Computed values

crystal & space group & system & theory & remark & result \\
\hline
zinc-blende ZnSe & F-43m & In on Zn's site next to a vacancy of Se, in its lowest form at each charge & HSE06 & the pair may not be bound; it may have changed its form; not checked against measurements & ε(+3/+1) − E_VBM at -2% (001) biaxial strain, lowest-energy orientation 0.232 eV; CTL (+3/+1) from the valence band edge at -1% strain, [110] uniaxial loading, most favourable orientation 0.345 eV \\
H-terminated Si₀.₅Ge₀.₅(100)-(2×1) with one H per dimer atom & - & etch step (*Ge)(*Si)(*SiH)GeF + HF(g) + H2O(g) → (*Ge)(*SiH)GeF2 + *SiH + H2O(g) (HF breaking the Ge-Si back bond, with H2O as the proton's relay), at the Ge that starts bonded to F at 1.77, Si at 2.40, Si at 2.47 and Ge at 2.44 Å, whose 2.40 Å bond breaks, 1.22 nm² cell & r2SCAN+rVV10 & not checked against measurements; one random arrangement of the alloy & combined adsorption energy E_ads of both molecules in the pre-reaction complex (negative if favourable) -1.08 eV; E_rxn (non-interacting products minus non-interacting reactants) -0.15 eV; energy of the adsorbed products relative to the separated reactants -0.63 eV; energy required to desorb the volatile reaction product 0.48 eV \\
gas-phase dissociation BCpMe2⁺ → BMe2⁺ + Cp & - & - & ωB97M-V//ωB97X-D3(BJ) & not checked against measurements & fragmentation energy at 0 K 1.57 eV \\
amorphous In-Ga-Zn oxide (In:Ga:Zn = 2:3:1) & - & O atom (bonded to 1 In and 2 Ga; 2.51 Å from the defect) at an O vacancy holding one H (charge -1; as H on metal; the missing O was bonded to 1 In and 2 Ga; nearest metals In at 1.8 Å, Ga at 1.8 Å, Ga at 2.4 Å, Zn at 2.8 Å and In at 2.9 Å) & r2SCAN & such values missed their lab check; a learned potential made the glass; metals trap two of the electrons, and in HSE06 such forms are almost never as stable as charge +1 & C_Q(¹⁷O) 4.54 MHz; electric-field-gradient (EFG) asymmetry η 0.88 \\